Within DFT (PBEsol), LaSbO₄ in Cmmm (remark: doubtful) is found to have a mean electronic relative permittivity of 4.428 and a long-wavelength refractive index (mean over directions) of 2.104.
Within rev-vdW-DF2, PdPtCl₆ in R3̄ is found to have a calculated band gap of 0.00 eV.
Mg2Sc2Cu3 in R-3m was studied in DFT (PBEsol), where its volume equals 17.4 Å³/atom.
MoRuHg in I4mm (lattice parameters set to MoRuAu values) was studied in HSE12s, where its lowest optical phonon at the zone centre (negative if imaginary) equals 151.6 cm⁻¹.
Within HSE06 hybrid DFT, LaTi₂Ir₃ in P4/mmm is found to have a calculated band gap of 0.00 eV.
Within HSE06 hybrid DFT, Pt₂In₂B in Immm is found to have a volume of 16.6 Å³/atom.
Within DFT (PBEsol), LiIn₂PS₂ in I4̄m2 (remark: without LO-TO splitting) is found to have a highest zone-center phonon frequency of 374 cm-1.
Cd₂SrBr₆ in P6̄2m was studied in DFT (PBEsol) (remark: doubtful), where its hole mass (harmonic mean over directions) equals 1.383 m_e.